Calculated properties

the gas-phase dissociative ionization e⁻ + NiF(acac) → NiF + acac⁺ (rearranged) + 2 e⁻ (acac: acetylacetonato) was studied in r2SCAN-D4//ωB97X-D3(BJ) (remark: not checked against measurements; an electronic state is unsure), where its 0 K thermochemical threshold energy equals 12.95 eV.
Within r2SCAN-D4//ωB97X-D3(BJ), dissociative electron ionisation of an isolated SnCl$_{4}$(NH$_{3}$) molecule into SnCl$_{4}$⁺, neutral NH$_{3}$ and 2 outgoing electrons (remark: not checked against measurements) is found to have a 0 K thermochemical threshold energy of 11.66 eV.
Within B2GP-PLYP-D3(BJ)//ωB97X-D3(BJ), H⁻ production by DEA to gas-phase CF$_{3}$CH$_{2}$CH$_{3}$ with CH$_{3}$CHCF$_{3}$ as the neutral fragment (parent molecule: 1,1,1-trifluoropropane) (remark: not checked against measurements) is found to have a 0 K thermochemical threshold energy of 3.69 eV.
the gas-phase electron-impact dissociative ionization TaCl$_{2}$(NH$_{2}$) + e⁻ → NH$_{2}$⁺ + TaCl$_{2}$ + 2e⁻ was studied in CCSD(T)//ωB97X-D3(BJ) (remark: not checked against measurements; a ground state's spin is unsure), where its 0 K thermochemical threshold energy equals 15.52 eV.
the gas-phase ion-pair formation e⁻ + RuCpH(CO)2 → RuH(CO)2⁺ + Cp⁻ + e⁻ was studied in r2SCAN-D4//ωB97X-D3(BJ) (remark: not checked against measurements), where its 0 K thermochemical threshold energy equals 10.26 eV.
the gas-phase dissociative electron attachment e⁻ + InCl3(thf) → InCl2(thf) + Cl⁻ (thf: tetrahydrofuran) was studied in PBE0-D3(BJ)//ωB97X-D3(BJ) (remark: not checked against measurements), where its 0 K thermochemical threshold energy equals 0.39 eV.
the electron-induced heterolytic cleavage SiF(NH$_{2}$)$_{3}$ → Si(NH$_{2}$)$_{3}$⁺ + F⁻ in the gas phase was studied in B2GP-PLYP-D3(BJ)//ωB97X-D3(BJ) (remark: not checked against measurements), where its 0 K thermochemical threshold energy equals 8.94 eV.
the gas-phase dissociative ionization e⁻ + ScO(OH) → Sc(OH) + O⁺ + 2 e⁻ was studied in PBE0-D3(BJ)//ωB97X-D3(BJ) (remark: not checked against measurements), where its 0 K thermochemical threshold energy equals 20.44 eV.
the gas-phase EI fragmentation pathway SF$_{4}$Br + e⁻ → SF$_{4}$ + Br⁺ + 2e⁻ was studied in CCSD(T)//ωB97X-D3(BJ) (remark: not checked against measurements; a species has a lower, rearranged form; the neutral has a lower form), where its 0 K thermochemical threshold energy equals 10.81 eV.
SiH$_{3}$⁻ formation from gaseous Ta(SiH$_{3}$)Cl$_{4}$ by electron-induced ion-pair dissociation, leaving TaCl$_{4}$⁺ was studied in PBE0-D3(BJ)//ωB97X-D3(BJ) (remark: not checked against measurements), where its 0 K thermochemical threshold energy equals 7.71 eV.
Within B2GP-PLYP-D3(BJ)//ωB97X-D3(BJ), the gas-phase dissociative ionization e⁻ + GaH2(OiPr) → GaH(OiPr)⁺ + H + 2 e⁻ (remark: not checked against measurements) is found to have a 0 K thermochemical threshold energy of 10.06 eV.
Within CCSD(T)//ωB97X-D3(BJ), I⁻ production by DEA to gas-phase GeClI$_{3}$ with GeClI$_{2}$ as the neutral fragment (remark: not checked against measurements) is found to have a 0 K thermochemical threshold energy of -0.60 eV.
Within PBE0-D3(BJ)//ωB97X-D3(BJ), the gas-phase ion-pair formation e⁻ + MgCl(NH2) → MgCl⁺ + NH2⁻ + e⁻ (remark: not checked against measurements) is found to have a 0 K thermochemical threshold energy of 10.62 eV.
the PBr⁻ + F dissociation channel of electron attachment to an isolated PFBr molecule was studied in CCSD(T)//ωB97X-D3(BJ) (remark: not checked against measurements), where its 0 K thermochemical threshold energy equals 3.45 eV.
the gas-phase electron-impact dissociative ionization GeH + e⁻ → H⁺ + Ge + 2e⁻ was studied in ωB97M-V//ωB97X-D3(BJ) (remark: not checked against measurements; an atom's spin-orbit lowering may be too small), where its 0 K thermochemical threshold energy equals 16.26 eV.
Within B2GP-PLYP-D3(BJ)//ωB97X-D3(BJ), the gas-phase dissociative ionization e⁻ + FeCp(SiH3)(CO)2 → FeCp(SiH3)(CO)⁺ (rearranged) + CO + 2 e⁻ (remark: not checked against measurements; the double hybrid and the other functionals disagree; a ground state's spin is unsure; spin-contaminated) is found to have a 0 K thermochemical threshold energy of 9.97 eV.